Calculations on the neutral V_Mg defect (12-fold site) in Mg₂Rh (Cmcm) (36-atom cell) with HSE yield a density of states within about 0.4 eV of the Fermi level of 0.243 states/eV per atom.
With OFR2, we obtain for W₃S₂ (I4/mmm) a density of states within about 0.4 eV of the Fermi level of 0.731 states/eV per atom.
Calculations on La₂CoCuC (P4/mmm) with DFT-LDA yield a density of states within about 0.4 eV of the Fermi level of 0.616 states/eV per atom.
With GGA-PBEsol, we obtain for the Pd_Ni defect (next to 6 Ni and 6 Pt) in NiPt (Pmc2₁) (1 in 12) a density of states within about 0.4 eV of the Fermi level of 1.514 states/eV per atom, a spin polarisation near the Fermi level of -36.15 %, a net spin moment of the cell of 9.855 μB and a largest spin moment on one atom of 0.683 μB.
Calculations on YAu₈Al₂ (C2/m) with SG4 yield a density of states within about 0.4 eV of the Fermi level of 0.296 states/eV per atom.
Calculations on V₆MoMn (Cmmm) with GGA-PBEsol yield a density of states within about 0.4 eV of the Fermi level of 1.126 states/eV per atom.
With GAM, we obtain for the Zr_V defect in VCoSi (P6₃mc) (1 in 12) a density of states within about 0.4 eV of the Fermi level of 0.624 states/eV per atom.
Calculations on the Au_Ni defect in IrNi (R3̄m) (1 in 16) with r²SCAN yield a density of states within about 0.4 eV of the Fermi level of 1.345 states/eV per atom.
Calculations on V substituting for Mo (next to 6 Se) in NbMo3Se4Te4 (P3m1) (1 in 9) with r2SCAN+rVV10 yield a density of states within about 0.4 eV of the Fermi level of 0.416 states/eV per atom.
Calculations on the Mg_Zn defect in Ni₃ZnC (Pm3̄m) (1 in 8) with r²SCAN yield a density of states within about 0.4 eV of the Fermi level of 0.607 states/eV per atom.
Calculations on the Zn_In defect in MgSc₂In (Cmcm) (1 in 12) with GGA-PBEsol yield a density of states within about 0.4 eV of the Fermi level of 0.806 states/eV per atom.
With SCAN, we obtain for the Bi_Te defect in NbMoSe₂Te₂ (P6̄m2) (1 in 8) (remark: doubtful: the cells may differ in a second way, such as a distortion that only some of them made, so their differences needn't come from the stated change) a density of states within about 0.4 eV of the Fermi level of 0.558 states/eV per atom.
With r²SCAN, we obtain for Hf₁₀VSnSb₄ (C2) a density of states within about 0.4 eV of the Fermi level of 0.724 states/eV per atom.
Calculations on the Co_Pd defect in Heusler TiPd₂In (1 in 16) with r²SCAN yield a density of states within about 0.4 eV of the Fermi level of 0.693 states/eV per atom, a spin polarisation near the Fermi level of -0.27 %, a net spin moment of the cell of 0.805 μB and a largest spin moment on one atom of 1.723 μB.
With r²SCAN, we obtain for the neutral V_Zr defect (3-fold site) in Zr₄CuN₂ (P2₁/m) (28-atom cell) a density of states within about 0.4 eV of the Fermi level of 0.540 states/eV per atom.
With r²SCAN, we obtain for In₄Ga₂P₃Sb₃ (P1) a density of states within about 0.4 eV of the Fermi level of 0.045 states/eV per atom.
Calculations on the neutral Oᵢ defect in Cr₂Ti₃NbN₆ (P3m1) (48-atom cell) with GGA-PBEsol yield a density of states within about 0.4 eV of the Fermi level of 0.451 states/eV per atom, a spin polarisation near the Fermi level of 3.21 %, a net spin moment of the cell of 15.14 μB and a largest spin moment on one atom of 1.851 μB.
With GGA-PBEsol, we obtain for ordered ZrTa₀.₅Nb₁.₅N (Imma) a density of states within about 0.4 eV of the Fermi level of 0.709 states/eV per atom, a shear modulus (Hill average) of 73.17 GPa, a Young's modulus (Hill average) of 196.6 GPa, a highest zone-centre vibration of the computed cell of 564.1 cm⁻¹, an energy of mixing from ZrNb2N and ZrTa2N in the P4/nmm structure of -0.603 meV/atom and a Poisson's ratio (Hill average) of 0.344.
With DFT-LDA, we obtain for the neutral Ge_Sn defect in ordered Sn₀.₁₂₅Ge₀.₈₇₅ (Imm2) (32-atom cell) a density of states within about 0.4 eV of the Fermi level of 0.071 states/eV per atom.
Calculations on the I_Te defect in Y₄As₃Te (Pmmm) (1 in 4) with r²SCAN yield a density of states within about 0.4 eV of the Fermi level of 0.261 states/eV per atom.
Calculations on the Al_Zn defect (6-fold site) in Y₂AuZn₅ (P2₁/m) (1 in 20) with r²SCAN yield a density of states within about 0.4 eV of the Fermi level of 0.499 states/eV per atom.
With r2SCAN+SOC, we obtain for A15 Ta₃Au a density of states within about 0.4 eV of the Fermi level of 1.029 states/eV per atom.
With GGA-PBEsol, we obtain for the Pb_Ta defect (next to 8 Nb) in Ta₄Nb₅ (P3̄m1) (1 in 16) a density of states within about 0.4 eV of the Fermi level of 1.238 states/eV per atom.
With HSE, we obtain for Ru2NiCu (P2/m) a density of states within about 0.4 eV of the Fermi level of 0.846 states/eV per atom.